{"compound": "BN", "space_group": "F-43m", "system": "C on B's site next to interstitial H, charge +1, spin 1/2, about C3v symmetry, nucleus: B with 4 N at 1.53 to 1.57 Å, 2.3 Å from the atom with the most spin, mean of 3 alike", "method": "HSE06", "remark": "in a test radical the isotropic part was over 25% off the all-electron value", "smallest-magnitude principal value of the ¹¹B hyperfine tensor [MHz]": 15.9, "intermediate-magnitude principal value of the ¹¹B hyperfine tensor [MHz]": 17.1, "¹¹B principal hyperfine component A_zz (largest in magnitude) [MHz]": 23.2, "core contribution to A_iso(¹¹B) [MHz]": -1.27}